Within DFT (PBEsol), vacancy-assisted diffusion of substitutional Ta on Au sites in Au (gold) [Fm-3m] (path: the lowest for long-range travel) (remark: this method missed its lab check) is found to have a lowest principal value of the saddle's elastic dipole less the ground state's orientation average (positive if it expands the crystal) of -0.5 eV, a middle principal value of the saddle's elastic dipole less the ground state's orientation average (positive if it expands the crystal) of 2.1 eV and a highest principal value of the saddle's elastic dipole less the ground state's orientation average (positive if it expands the crystal) of 8.5 eV. the H3PO4-assisted hydrolysis of the Si–Si bond in the silicon cluster model SiH2(OH)-SiH3 in aqueous solution (3 further explicit waters, etchant at 1 mol/L, direct path with no adduct) was studied in r2SCAN-D4/SMD//B3LYP-D4 (remark: this method missed its lab check), where its Gibbs energy barrier at 25 °C (largest rise from the reactants or any minimum reached first) equals 110.7 kJ/mol and its log10 of the Eyring rate per bond in s⁻¹ (25 °C, 1 mol/L of etchant) equals -6.6. Within HSE06 hybrid DFT, a complex of the Cu interstitial and a C-for-O substitution in alpha-alumina [R-3c] (charge 0, spin 1/2, about C1 symmetry, nucleus: Al with 5 O at 1.87 to 2.04 Å and 1 C at 1.97 Å, 3.55 Å from the atom with the most spin) (remark: the isotropic part lacks core polarization) is found to have a principal ²⁷Al hyperfine value (smallest in size) of 38.3 MHz, a principal ²⁷Al hyperfine value (middle in size) of 38.4 MHz and a principal ²⁷Al hyperfine value (largest in size) of 50.0 MHz. Within r2SCAN+rVV10, the reaction Al-O + HBr → Al-Br + H-O of one molecule with one Al-O bond in amorphous Al3O3N (at one 1.95 Å bond picked for a low transition state, with the attacked Al bonded to 4 O and 1 N, and the leaving O to 3 Al at angles of 109° and 138° to the bond) (remark: a learned potential made the glass) is found to have a calculated gap of the cell at Γ (before the molecule comes) of 3.63 eV.